DFT results

CaBi$_2$ZrO$_6$ (R-3) was studied in vdW-DF-cx+U+SOC, where its electron band mass equals 0.67 m_e. Within r2SCAN+SOC, Na2InAlS4 (I-4) is found to have an electron band mass of 0.34 m_e. Within DFT-HSE06, KGe$_2$H$_3$O$_5$ (P1) (remark: doubtful) is found to have an electron band mass of 0.52 m_e. ordered PbS$_{0.6}$Te$_{0.4}$ (I-4m2) was studied in LAK, where its electron band mass equals 1.43 m_e. MgCdZn$_4$S$_6$ (P3m1) was studied in DFT-PBEsol, where its electron band mass equals 0.18 m_e. Within DFT-PBEsol, LuSc$_3$GaN$_5$ (R3m) (remark: doubtful: the gap is so narrow that the bands may be inverted) is found to have an electron band mass of 0.27 m_e. Na$_2$SrPbCl$_6$ (R3) was studied in TASK, where its electron band mass equals 2.30 m_e. Mg$_2$ZnBN$_3$ (P6$_3$/mmc) was studied in DFT (LDA), where its electron band mass equals 0.23 m_e. Within PBEsol+D3(BJ), Cs$_2$RbKCl$_3$F (Pm) is found to have an electron band mass of 0.42 m_e. Within DFT (LDA), ScBiV$_2$O$_8$ (I-4m2) is found to have an electron band mass of 1.22 m_e. Within rVV10, In$_2$Ga$_2$STe$_3$ (Pm) (remark: doubtful: the gap is so narrow that the bands may be inverted) is found to have an electron band mass of 0.31 m_e. Within DFT-r2SCAN, AgIn$_2$PSe$_2$ (I-4m2) is found to have an electron band mass of 0.05 m_e.